First-principles data

r2SCAN meta-GGA predicts that an In atom (bonded to 6 O; 3.77 Å from the defect) at an O vacancy holding one H (charge -1; as H on metal; the missing O was bonded to 1 In, 1 Ga and 2 Zn; nearest metals Ga at 1.8 Å, Zn at 1.8 Å, In at 2.4 Å, Zn at 2.4 Å and Ga at 2.6 Å) in amorphous In-Ga-Zn oxide (In:Ga:Zn = 3:2:1) (remark: such values missed their lab check, which had only other elements; a learned potential made the glass; it may ionize in a larger cell; metals trap two of the electrons, and in HSE06 such forms are almost never as stable as charge +1) has a quadrupole coupling C_Q of ¹¹⁵In of 256 MHz and a field-gradient asymmetry η of 0.81. r2SCAN meta-GGA gives an In atom (bonded to 5 O at 2.00 to 2.39 Å) in In-Ga-O in the amorphous phase (In:Ga at. ratio 2:1) (defect-free quenched configuration #4) (remark: such values missed their lab check, which had only other elements; a learned potential made the glass) a quadrupole coupling C_Q of ¹¹⁵In of 315 MHz and a field-gradient asymmetry η of 0.45. LAK on r²SCAN geometries gives an In atom (bonded to 6 O; 3.95 Å from the defect) at an O vacancy holding one H (charge -1; as H on metal; the missing O was bonded to 3 In; nearest metals In at 1.7 Å, In at 1.9 Å, In at 2.2 Å, In at 3.3 Å and In at 3.7 Å) in In-Zn-O in the amorphous phase (In:Zn at. ratio 2:1) (remark: such values missed their lab check, which had only other elements; a learned potential made the glass; it may ionize in a larger cell; metals trap two of the electrons, and in HSE06 such forms are almost never as stable as charge +1; the sign means little, as η is near 1) a quadrupole coupling C_Q of ¹¹⁵In of 104 MHz. r2SCAN meta-GGA predicts that an In atom (bonded to 6 O at 2.08 to 2.35 Å) in In-Ga-O in the amorphous phase (In:Ga at. ratio 3:1) (defect-free quenched configuration #5) (remark: such values missed their lab check, which had only other elements; a learned potential made the glass) has a quadrupole coupling C_Q of ¹¹⁵In of -171 MHz and a field-gradient asymmetry η of 0.41.